Calculated properties

| Crystal | Space group | Case | Functional | Remark | Result |
|---|---|---|---|---|---|
| Ca2InGaN2 | P4mm | - | MGGAC | doubtful | average DOS within approximately ±0.4 eV of the Fermi level 0.110 states/eV per atom |
| Ba2AgIn3Sn4 | P-4m2 | - | r2SCAN+SOC | - | average DOS within approximately ±0.4 eV of the Fermi level 0.330 states/eV per atom |
| Hf2TiTaN | P4/mmm, No. 123 | - | r²SCAN | - | average DOS within approximately ±0.4 eV of the Fermi level 0.650 states/eV per atom |
| IrRu4Ni3 | P2/m, No. 10 | - | HSE | - | average DOS within approximately ±0.4 eV of the Fermi level 0.829 states/eV per atom |
| Ta6InSn | Pm-3, No. 200 | - | r2SCAN+rVV10 | - | average DOS within approximately ±0.4 eV of the Fermi level 1.068 states/eV per atom |
| TaVMoC2 | R3m, No. 160 | neutral vanadium on the molybdenum site, cell size N_atoms = 35 | r2SCAN+SOC | - | average DOS within approximately ±0.4 eV of the Fermi level 0.574 states/eV per atom |
| V2Mo2Al3 | R-3m | W substituting for Mo, 1 in 8 | HISS | - | average DOS within approximately ±0.4 eV of the Fermi level 0.396 states/eV per atom |
| IrCo | R3m, No. 160 | iron dopant on a cobalt site (site 4 of 4), 25% Fe-doped | GGA-PBEsol | not the ground state | average DOS within approximately ±0.4 eV of the Fermi level 1.250 states/eV per atom; spin polarization around the Fermi energy -13.77 %; M_tot per cell 6.984 μB; largest local magnetic moment (spin contribution) 2.123 μB |